La₂PdIn₃ (Pmm2, orthorhombic) was studied in r2SCAN, where its interband ε2 (3 eV) equals 12 and its interband ε2 (5 eV) equals 6.8.
Sc₄ZrAl₅ (P4/mmm, tetragonal) was studied in r2SCAN, where its interband ε2 (0.5 eV) equals 39, its interband ε2 (0.75 eV) equals 22, its interband ε2 (1 eV) equals 21, its interband ε2 (1.25 eV) equals 24, its interband ε2 (1.5 eV) equals 31 and its interband ε2 (2 eV) equals 30.
Nb₂PdPt (Cmmm, orthorhombic) was studied in r2SCAN, where its interband ε2 (3 eV) equals 16 and its interband ε2 (5 eV) equals 13.
Within r2SCAN, YZnIn6 (P4/mmm) is found to have an interband ε2 (3 eV) of 9.9 and an interband ε2 (5 eV) of 3.0.
IrAu₂Sn₄ (C2/m, monoclinic) was studied in r2SCAN, where its interband ε2 (3 eV) equals 16 and its interband ε2 (5 eV) equals 5.7.
Lu₄NiGa₁₂ (Im3̄m, cubic) was studied in r2SCAN, where its interband ε2 (3 eV) equals 19 and its interband ε2 (5 eV) equals 7.2.
La₂Pd₉Ga (Cmmm, orthorhombic) was studied in r2SCAN, where its interband ε2 (0.5 eV) equals 44, its interband ε2 (0.75 eV) equals 35, its interband ε2 (1 eV) equals 37, its interband ε2 (1.25 eV) equals 36, its interband ε2 (1.5 eV) equals 31 and its interband ε2 (2 eV) equals 23.
Within r2SCAN, LaGaAl₂ (Amm2, orthorhombic) is found to have an interband ε2 (0.5 eV) of 34, an interband ε2 (0.75 eV) of 36, an interband ε2 (1 eV) of 39, an interband ε2 (1.25 eV) of 37, an interband ε2 (1.5 eV) of 40 and an interband ε2 (2 eV) of 29.
Within r2SCAN, TiRh₃Ga₂ (P4/mmm, tetragonal) is found to have an interband ε2 (0.5 eV) of 25, an interband ε2 (0.75 eV) of 25, an interband ε2 (1 eV) of 33, an interband ε2 (1.25 eV) of 34, an interband ε2 (1.5 eV) of 20 and an interband ε2 (2 eV) of 19.
LaPd3Ge2 (P63/mmc) was studied in r2SCAN, where its interband ε2 (0.5 eV) equals 60, its interband ε2 (0.75 eV) equals 45, its interband ε2 (1 eV) equals 23, its interband ε2 (1.25 eV) equals 19, its interband ε2 (1.5 eV) equals 15 and its interband ε2 (2 eV) equals 12.
Within r2SCAN, ZrRuSi (Pnma, orthorhombic) is found to have an interband ε2 (3 eV) of 16 and an interband ε2 (5 eV) of 11.
SrAgAl₂ (Cmcm, orthorhombic) was studied in r2SCAN, where its interband ε2 (3 eV) equals 13 and its interband ε2 (5 eV) equals 3.7.